Computed values

1. bixbyite yttria, Y-site Si neighboring Y-site Si, charge +2, C1 symmetry, local vibrational mode: the 2nd highest of 8: HSE06 at r²SCAN's lattice (remark: its lab check passed, but had no case like this) harmonic wavenumber ν̃ 828 cm^-1
2. aminated monoclinic HfO2(001), with 3.8 bridging NH2 and 3.8 bridging OH per nm², band of the bend of OH bonded to two Hf and Mo (the higher in wavenumber of 2 such; one mode per cell) at the reacting site after the step N-H* + MoO2Cl2 → N-MoO2Cl* + HCl, 1.1 nm² cell: r²SCAN+rVV10 (remark: such values missed their lab check in r2SCAN+rVV10; the product may have lower forms) band position (harmonic approximation) 952 cm^-1, ν̃_harm with H replaced by ²H 708 cm^-1
3. bare Mo(110) surface, band of the C-H stretch of CH3 bonded to Al and Mo (the lower in wavenumber of 2 such; one mode per cell) at the reacting site after the step AlHMe2 → AlMe2* + H*, in-plane cell area of 1.1 nm²: r²SCAN+rVV10 (remark: such values missed their lab check in r2SCAN+rVV10; the product may have lower forms) band position (harmonic approximation) 2716 cm^-1, anharmonic frequency (Morse estimate) 2584 cm^-1, ν̃_harm with H replaced by ²H 1980 cm^-1
4. OH-terminated α-cristobalite SiO2(101) with 4.9 single Si-OH groups per nm², band of the bend of OH bonded to Si (mixed with the Si-O stretch of OH bonded to Si; motion of the slab's own bonds; the higher in wavenumber of 2 such; one mode per cell) at the reacting site before the step O-MoCl4* + H2O → O-MoCl3(OH)* + HCl (earlier: MoCl5 binds at O-H and loses Cl as HCl), in-plane cell area of 1.6 nm²: rev-vdW-DF2 (remark: such values missed their lab check in r2SCAN+rVV10) band position (harmonic approximation) 969 cm^-1
5. amorphous InGaZnO4 surface carrying 6.9 × 10¹⁴ OH/cm², band of the O-H stretch of weakly hydrogen-bonded OH bonded to two Zn (one mode per cell) at the reacting site before the step O-HfCl3* + H2O → O-HfCl2(OH)* + HCl (earlier: HfCl4 binds at O-H and loses Cl as HCl), in-plane cell area of 1.2 nm²: r²SCAN+rVV10 (remark: such values missed their lab check in r2SCAN+rVV10; one small patch, and a learned potential made the glass; other bonds also changed, which the equation doesn't show) band position (harmonic approximation) 3728 cm^-1, ν̃_harm with H replaced by ²H 2714 cm^-1
6. hexagonal lanthana (space group #164), La-site Si neighboring La-site Si, charge 0, C1 but nearly Cs symmetry, local vibrational mode: the 5th highest of 6, mainly a stretch of O-Si: DFT (r2SCAN) (remark: its lab check passed, but had no case like this) harmonic wavenumber ν̃ 691 cm^-1, ω_harm (both defect Si atoms as ³⁰Si instead of ²⁸Si) 683 cm^-1, harmonic LVM frequency with one ¹⁶O located 1.72 Å from the defect Si replaced by ¹⁸O 668 cm^-1
7. β-Si3N4(0001) covered with NH2 (6.0 nm⁻²) and NH (6.0 nm⁻²), band of the rock of NH2 bonded to Si (4 modes per cell) at the reacting site before the step Ru(chd)(CO)3 → Ru(chd)(CO)2* + CO (chd = 1,3-cyclohexadiene), in-plane cell area of 1.5 nm²: DFT (PBEsol) (remark: such values missed their lab check in r2SCAN+rVV10; less sure, as it couples to atoms that were held) intensity-weighted band center in the harmonic approximation 879 cm^-1
8. ZB gallium arsenide, Ga-site Mg neighboring As-site N, charge -1, C3v symmetry, local vibrational mode: the highest of 3, 2-fold degenerate: DFT (r2SCAN) harmonic wavenumber ν̃ 489 cm^-1, harmonic wavenumber for a supercell of 64 lattice sites with single-k-point sampling 483 cm^-1, ν̃_harm (¹⁴N → ¹⁵N at the defect's N) 473 cm^-1
9. hydroxyl-covered (0001) face of alpha-Al2O3 with 15.3 bridged OH groups/nm², band of the bend of OH bonded to two Al (the 2nd highest in wavenumber of 3 such; 5 modes per cell) at the reacting site after the step O-H* + (O)2MoF4* → (O)3MoF3* + HF (earlier: MoF6 binds at O-H and loses F as HF, then the grafted group loses F as HF to another O-H), in-plane cell area of 1.4 nm²: r²SCAN+rVV10 (remark: such values missed their lab check in r2SCAN+rVV10; the product may have lower forms) intensity-weighted band center in the harmonic approximation 907 cm^-1, ν̃_harm with H replaced by ²H 692 cm^-1
10. zinc-blende ZnSe (space group F-43m), Al on Zn's site next to a vacancy of Zn, charge -1, Cs symmetry, local vibrational mode: the highest of 3, mainly a stretch of Se-Al: HSE06 at r²SCAN's lattice harmonic wavenumber for a supercell of 64 lattice sites with single-k-point sampling 389 cm^-1
11. silicon (001) (clean, 2x1 reconstruction), band of the umbrella of CH3 bonded to Ge (one mode per cell) at the reacting site after the step GeH3CH3(g) → GeH2CH3* + H* (at the two atoms of one dimer (bare Si and bare Si)), in-plane cell area of 2.4 nm²: DFT (PBEsol) (remark: the product may have lower forms) band position (harmonic approximation) 1195 cm^-1
12. bare Ir(111), band of the antisymmetric N-C stretch of CH3 bonded to N (mixed with the rock of CH3 bonded to N; the lower in wavenumber of 2 such; 3 modes per cell) at the reacting site after the step Hf(NMe2)4 → Hf(NMe2)3* + NMe2*, 1.0 nm² cell: rev-vdW-DF2 (remark: such values missed their lab check in r2SCAN+rVV10; the product may have lower forms) intensity-weighted band center in the harmonic approximation 1000 cm^-1